- HfTiSi2O8 (Cmmm), (1,1) superlattice: AM05 calculated band gap 1.32 eV
- InGaSSe, sheet, two layers, parallel, Se over a hollow: r2SCAN+D3(BJ) (remark: doubtful) ionization energy 6.44 eV
- ZnCdTi2C2Se2 (Pmm2), (2,2) superlattice: LDA volume 17.7 Å³ per atom
- Cd2ZnSeSTe (Pmn21), (2,2) superlattice: SevenNet-0 (machine-learned potential) volume 28.4 Å³ per atom
- HfZrSn2S6Se2 (P3m1), (2,2) superlattice: PBE+D3(BJ) density 5.166 g/cm³, mean distance to the nearest neighbour 2.586 Å, lattice constant a 3.673 Å, lattice constant c 47.18 Å, mean distance from Zr to its 6 nearest neighbours 2.618 Å, mean distance from Hf to its 6 nearest neighbours 2.604 Å
- TaNbW4 (Cmme), (2,2) superlattice: vdW-DF-C09 volume 16.3 Å³ per atom
- SnPb3Te4 (R3m): PET-OMAD-S (machine-learned potential) formation energy -0.35 eV per atom
- WAl5 (P6322): PBEsol density of states within about 0.4 eV of the Fermi level 0.175 states/eV per atom
- Ge2SnSiO8 (P1), (1,1) superlattice: MACE-MPA-0 (machine-learned potential) bulk modulus 18 GPa
- In2Ga2P2BiSb (P3m1), 1 + 1 superlattice: PET-MAD-S 1.6 (machine-learned potential) formation energy -0.10 eV per atom
- Zn3Cd3S2Se2Te2 (Pc), (2,2) superlattice: PET-OMat-S (machine-learned potential) formation energy -0.59 eV per atom
- SiSSe, isolated sheet, double layer, interlayer rotation 180°, Se–Se eclipsed across the interface: LDA (remark: doubtful) ionization energy 6.03 eV
- GeBrI, sheet, two layers, turned 180°, I over I: LDA binding energy of the two layers 0.149 J/m²
- ThCr2Si2-type SrCo2P2 (I4/mmm): PW91 density of states within about 0.4 eV of the Fermi level 0.695 states/eV per atom, spin polarisation near the Fermi level 17.61 %, largest spin moment on one atom 0.381 μB
- SnPtSSeTe2 (P3m1), (1,1) superlattice: r2SCAN (remark: doubtful: it includes the strain energy of another functional's geometry) formation energy -0.28 eV per atom
- HfSeTe, isolated sheet, double layer, interlayer rotation 180°, Te at the Hf top site: PBE+D3(BJ) (remark: doubtful) work function 4.83 eV
- WSeTe, isolated sheet, double layer, 180° relative rotation, Se facing a hollow of the other layer: optB86b-vdW (remark: doubtful) ionization energy 4.25 eV
- BaPbHf2O6 (P4/mmm): r2SCAN volume 14.2 Å³ per atom
- ZrCl, sheet, two layers, parallel, Cl over Cl: LDA binding energy of the two layers 0.115 J/m²
- MoSeTe, isolated sheet: PBE+D3(BJ) (remark: doubtful) electron affinity 3.38 eV
- SnSe2, sheet, two layers, turned 180°, Se over Se: r2SCAN+D3(BJ) lattice constant a 3.817 Å, mean distance to the nearest neighbour 2.711 Å, height between the outermost atoms 10.19 Å, spacing of the two layers' centres 7.033 Å
- LaPd2Sb2 (P4/nmm): PET-MAD-S 1.6 (machine-learned potential) formation energy -0.95 eV per atom
- Mg2SnSiO6 (R3): MACE-MPA-0 (machine-learned potential) formation energy -2.46 eV per atom
- WSTe, isolated sheet: PBE+D3(BJ) (remark: doubtful) ionization energy 4.34 eV